First-principles data

Crystal  Symmetry  Case  Theory  Remark  Result
reaction MoCp(CO)2(NO)(g) + 1/9 NH3(g) → Mo(s) + 5/6 CpH(g) + 17/6 CO(g) + 5/9 N2(g) + 1/6 H2O(g)  -  -  r2SCAN+rVV10//rev-vdW-DF2  this method missed its lab check, putting depositions too far uphill  ΔE_elec of reaction 2.00 eV; free energy of reaction, ΔGr, at 200 °C and a partial pressure of 1 bar for each gas -0.54 eV; free energy of reaction, ΔGr, at 300 °C and a partial pressure of 1 bar for each gas -1.03 eV; free energy of reaction, ΔGr, at 400 °C and a partial pressure of 1 bar for each gas -1.50 eV
monoclinic HfO2  P21/c  S on O's site next to interstitial Cu, charge +2, spin 1/2, on the O site with 3 Hf at a mean 2.08 Å, about C1 symmetry, nucleus: Hf with 7 O at 2.06 to 2.21 Å and 1 Cu at 2.61 Å, 2.61 Å from the atom with the most spin  r2SCAN on HSE06 geometries  -  atomic spin population (Voronoi partitioning) -0.005 electrons
a-In–Ga–Zn–O with cation ratio In:Ga:Zn = 1:4:1  -  metal with a share of the trapped electrons at an O vacancy (charge 0)  r2SCAN ΔSCF  not checked against measurements; a learned potential made the glass; some sites may ionize in a larger cell; some sites include a lasting rearrangement of the glass  avg. ΔBE(In 3d) (10 In sites, vs. mean In BE of the defect-free film) -0.29 eV; ΔEB(In 3d) relative to the In average in the defect-free film (minimum of 10 In sites) -1.21 eV; highest indium 3d binding-energy shift among the 10 sites occupied by indium, with that element's mean in the defect-free film taken as zero 0.13 eV; In 3d XPS BE shift variability between sites where the probed atom is In (1 SD, n = 10) 0.40 eV
MoH2Cp2 adsorbed on Si-terminated tetragonal MoSi2(112) precovered with 4.8 I per nm²  -  1.65 nm² of surface per periodic cell  rev-vdW-DF2  the surface itself rearranges; the layer rearranges into a higher form than its reference, and a lower one may exist  adsorbate net charge from Bader charge analysis 0.51 e; adsorption-induced work function shift Δφ -1.41 eV; top harmonic vibrational frequency of the adsorbed species 3153 cm^-1
amorphous SiC:H with a hydrogen content of 42 at.% (simulation cell Si40C44H60)  -  reaction Si-C + H2S → Si-SH + H-C of one molecule with one Si-C bond, attack at Si in 4-fold C coordination, breaking a typical 1.88 Å bond to C, which has 2 H and 2 Si nearest neighbors and bond angles of 107°, 108° and 111° with that bond  rev-vdW-DF2 on r2SCAN+rVV10 geometries  barely checked against measurements; the glass is a bond-switching model; probably about 0.2 eV too low, to judge by coupled cluster on molecules  transition-state energy relative to the gas-phase molecule and pristine glass 2.60 eV; reaction barrier measured from the molecule's most stable state beside the bond 2.81 eV
HfSiO4 in non-crystalline form  -  reaction Si-O + HCl → Si-Cl + H-O of one molecule with one Si-O bond, 3 typical bonds, averaged  r2SCAN on r2SCAN+rVV10 geometries  the same calculation in r2SCAN+rVV10 missed its lab check on reaction energies; a learned potential made the glass; the search is unsure in glasses with a metal; many such bonds gave no path; at some sites the attacked bond doesn't fully break  reaction energy relative to the gas-phase molecule and the pristine glass (negative = exothermic) 1.49 eV
hydroxylated bixbyite In2O3(111), with 3.4 bridging OH per nm²  -  reaction O-SnMe3* + H2O → O-SnMe2(OH)* + CH4 (co-reactant's ligand exchange; following O-H* + SnMe4 → O-SnMe3* + CH4; the grafted Sn is bonded to one O of the surface), 1.78 nm² cell  rev-vdW-DF2//r2SCAN+rVV10  not checked against measurements  adsorption energy before reaction, E(adsorbed) − E(separated) -0.90 eV; overall reaction energy, from separated reactants to separated products -0.70 eV; E(separated products, best site found) − E(separated reactants) -0.99 eV; E_rxn with the gaseous product still adsorbed, relative to the separated reactants -0.93 eV; product desorption energy 0.23 eV
O on C's site near the interface of SiO2 on the polar faces of 4H-SiC  -  0.1 Å into the amorphous SiO2 from interface 2, the C face, (000-1), of 4H-SiC against SiO2, at a site bonded to 4 Si  HSE06  one site in one model; this method missed its lab check  Fermi contact coupling of 29Si at the atom carrying the most spin, charge state +1 -358.1 MHz
Si(100)-(2×1), with one F on each dimer atom  -  etch step (*Ge)2(*SiF)SiF + F(g) → Si-F-Si, with the radical bridging the two atoms whose bond has parted (F• breaking the Si-Si dimer bond; Ge in place of two of the site's Si neighbours), 1.18 nm² cell  HSE06-D3(BJ)//r2SCAN+rVV10  not checked against measurements; its electronic state is in doubt  energy change from the separated reactants to the product -3.51 eV
amorphous ternary oxide containing indium and zinc in a mole ratio of 5 to 1  -  O atom (bonded to 4 In; 3.20 Å from the defect) at interstitial H (charge -1; as H on metal; nearest metals In at 1.8 Å, In at 1.9 Å, Zn at 2.2 Å, Zn at 3.5 Å and In at 3.5 Å)  r2SCAN  such values missed their lab check; a learned potential made the glass; usually not the lowest form at this charge  NQCC C_Q for ¹⁷O 1.41 MHz; EFG asymmetry parameter η 0.89
zinc-blende gallium(III) phosphide  -  Pd on the Ga site, q = -3  r2SCAN  -  mean Bader charge on 4 P atoms at 2.3 Å from the defect centre -0.63 e; mean Bader charge on 11 Ga atoms at 3.8 Å from the defect centre 0.77 e
gas-phase dissociative ionization e⁻ + InMe2(iPr-amd) → InMe(iPr-amd)⁺ + CH3 + 2 e⁻  -  iPr-amd: N,N'-diisopropylacetamidinato  B2GP-PLYP-D3(BJ)//ωB97X-D3(BJ)  not checked against measurements  0 K thermochemical limit for the reaction 7.98 eV
Al2O3 on GaAs(001) with As termination  -  As atom (bonded to 1 As at 2.48 Å, 2 Ga at 2.49 to 2.57 Å and 1 Al at 2.72 Å; 2.5 Å from the defect's centre; 0.9 Å into the GaAs from the interface) at an As dangling bond (backed by two Ga and one Al) (charge +1; 1.0 Å into the GaAs from the interface) in a stack  r2SCAN ΔSCF on HSE06 geometries  atoms' shifts narrowly missed their lab check; one small model of the interface  ΔEB(As 3d) with respect to the mean EB inside the GaAs without the defect 0.54 eV
gaseous InH(OEt)  -  name: ethoxohydridoindium  binary-encounter-Bethe (BEB) theory on G0W0 levels//ωB97X-D3(BJ)  not checked against measurements  σ_ion (total, electron impact, 8 eV) 0.00759 Å²; σ_ion (total, electron impact, 10 eV) 0.299 Å²; σ_ion (total, electron impact, 12 eV) 0.927 Å²; σ_ion (total, electron impact, 15 eV) 2.28 Å²; σ_ion (total, electron impact, 20 eV) 4.94 Å²; σ_ion (total, electron impact, 30 eV) 8.72 Å²
amorphous Ta45N30O25  -  melt-quenched  PBEsol  a learned potential made the glass  smallest distance between two oxygen atoms 2.34 angstrom; shortest O–N distance 2.38 angstrom; shortest O–Ta distance 1.82 angstrom; smallest distance between two nitrogen atoms 2.47 angstrom; shortest N–Ta distance 1.87 angstrom; smallest distance between two tantalum atoms 2.62 angstrom
titanium disilicide (TiSi2)  Cmcm  migration of the S interstitial, via kick-out of Si by S, along [010], the slowest diffusion direction  r2SCAN+rVV10 + harmonic transition-state theory on rescaled r2SCAN geometries and vibrations  not checked against measurements; an unconverged hop may be higher; most of the impurity would be trapped at vacancies, so a measured diffusivity would be lower  log10 diffusivity (m²/s, T = 100 °C) -24.1; log10 diffusivity (m²/s, T = 400 °C) -16.2; log10 diffusivity (m²/s, T = 800 °C) -12.7; effective activation energy of diffusivity, −kB d(ln D)/d(1/T), at 400 °C 1.29 eV; log₁₀ of the diffusivity prefactor in m²/s at 400 °C -6.6
Co at the Σ3 (111)[1-10] symmetric tilt grain boundary (coherent twin) in fcc Rh  -  1.33 solute atoms per nm²  PBEsol  the same calculation in r2SCAN missed its lab check  solute segregation energy from its most stable site in bulk Rh to the most favourable segregation site (negative for exothermic segregation) -0.07 eV
a-InGaZnO4 at a low density of 5.24 g/cm³  -  O atom (bonded to 1 In and 2 Ga; 3.73 Å from the defect) at an O vacancy with one H 3.7 Å away (charge -1; as H on metal; the missing O was bonded to 1 In and 2 Zn; the metals nearest to the vacant site are In at 1.7 Å, Zn at 1.8 Å, Zn at 1.9 Å, Zn at 2.5 Å and Zn at 3.2 Å)  LAK on r2SCAN geometries  such values missed their lab check; a learned potential made the glass; metals trap two of the electrons, and in HSE06 such forms are almost never as stable as charge +1  NQCC C_Q for ¹⁷O -4.88 MHz
adsorbate-free α-Al2O3(0001) surface  -  reaction SiH3* → SiH2* + H* (further dissociation; following SiH3(NiPr2) → SiH3* + NiPr2*; the grafted Si is bonded to one O of the surface), cell cross-section 1.37 nm² parallel to the surface  r2SCAN+rVV10  not checked against measurements  activation energy 0.30 eV; reverse barrier 0.79 eV
trimolybdenum silicide (Mo3Si)  Pm-3n  Ag on the Mo site, chemical-potential range limited by precipitation of the pure elements or by vacancies forming spontaneously, without other compounds as competing phases  optB86b-vdW on r2SCAN geometries  not checked against measurements  solution energy of Ag under Mo-rich conditions, relative to bulk Ag 2.98 eV; solution energy of Ag under Si-rich conditions, relative to bulk Ag 2.57 eV
amorphous ternary oxide containing gallium and zinc in a mole ratio of 1 to 1  -  O atom (neighbours Ga at 1.87 Å (which has 4 O), Ga at 1.90 Å (3 O), Zn at 2.05 Å (4 O); 2.06 Å from the defect) at an O vacancy (charge 0; the missing O was bonded to 2 Ga and 1 Zn; nearest metals Ga at 1.4 Å, Zn at 1.9 Å, Ga at 2.0 Å, Ga at 3.3 Å and Ga at 3.4 Å)  LAK on r2SCAN geometries  such values missed their lab check; a learned potential made the glass  NQCC C_Q for ¹⁷O 5.66 MHz; EFG asymmetry parameter η 0.36
the gas-phase dissociation W(CO)4(PMe3)⁺ → W(CO)3(PMe3)⁺ + CO  -  -  ωB97M-V//ωB97X-D3(BJ)  not checked against measurements; far from the other functionals  dissociation energy (T = 0 K) 1.73 eV
zircon-type ZrSiO4  -  migration of the Ge interstitial, path: the lowest for long-range travel along one line, charge +4  PBEsol  depends on the cell's size; not checked against measurements  activation energy for migration 0.99 eV
HfZrO4  Pc  Ta on Hf's site next to interstitial H, polar orthorhombic phase, Hf and Zr in alternate (001) planes, charge +1, spin 1/2, about C1 symmetry, nucleus: O with 1 Hf at 2.12 Å, 2 Zr at 2.15 to 2.23 Å and 1 Ta at 2.22 Å, 2.22 Å from the atom with the most spin  r2SCAN on HSE06 geometries  this charge is never the stable one  ¹⁷O CQ 0.79 MHz; atomic spin population (Voronoi partitioning) 0.036 electrons
gas-phase ion-pair formation e⁻ + CrCpF → CrF⁺ + Cp⁻ + e⁻  -  -  CCSD(T)//ωB97X-D3(BJ)  not checked against measurements  0 K thermochemical limit for the reaction 9.62 eV
double-layer WSSe with AbA BcB stacking order and Se-terminated outer surfaces (planes Se, W, S, S, W, Se)  -  -4% equibiaxial strain, bottom-up stacking notation, uppercase anions  LDA  not checked against measurements  interlayer separation measured between the facing planes of atoms 2.957 angstrom; potential step (top vacuum minus bottom vacuum) -77.8 mV; in-plane rigid-layer mode frequency 17.7 cm^-1; rigid-layer breathing mode frequency 26.5 cm^-1; energy separation of the two uppermost valence bands at the K point 82 meV; change in average atomic-site electrostatic potential from the bottom layer to the top layer -74.8 mV
gas-phase dissociation W(C2Me2)(CO)5 → W(C2Me2)(CO)4 + CO  -  C2Me2: 2-butyne  B2GP-PLYP-D3(BJ)//ωB97X-D3(BJ)  not checked against measurements  bond dissociation energy D_0 0.91 eV
interstitial Si near the interface of SiO2 on Si(001) (model 3)  -  4.2 Å into the amorphous SiO2 from interface 1, bonded to 4 O at charge +2, bonded to 3 O + 1 Si at charge 0, Fermi level at the VBM of Si, against Si  r2SCAN  one site in one model; the defect moves or rebonds away from this site; not checked against measurements  ΔEf, charge state +2 4.30 eV; ΔEf, charge state +1 3.19 eV; ΔEf, charge state 0 3.10 eV
cleavage of hydrogen from surface-bound CH3O, with HCHO and H both staying adsorbed, on Mo5Si3(110) terminated by silicon  -  -  optB88-vdW//rev-vdW-DF2  not checked against measurements  energy of reaction with all species adsorbed separately 0.03 eV
the reaction SiCl3OC(CH3)(CHC(CH3)(O))* → SiCl2OC(CH3)(CHC(CH3)(O))* + Cl* on Co/Si-terminated CoSi2(110)  -  -  rev-vdW-DF2  not checked against measurements; a lower, chelated state may have been missed  energy of reaction with all species adsorbed separately -0.86 eV
Ge(110) with adsorbed H covering the rest of the surface  -  band of the symmetric stretch of H bonded to B and Ge (one mode per cell) at the reacting site after the step B2H6(g) → BH3* + BH3(g) (at two bonded surface atoms (bare Ge and bare Ge)), cell covering 1.4 square nanometres  PBEsol  the product may have lower forms  band position (harmonic approximation) 1761 cm^-1
free-standing α-Al2O3 in the corundum structure (R-3c, (0001) slab, thickness = 7 cation layers)  -  indexing cell 4.8 × 4.8 × 13.0 Å, 2×2 surface supercell, bare faces, 1 La-for-Al substitution per 78 Å² cell, centrally placed dopants  one-shot HSE06 on r2SCAN+rVV10 orbitals and geometries  not checked against measurements  solution energy (taking up hexagonal La2O3 and giving off corundum) 4.519 eV per La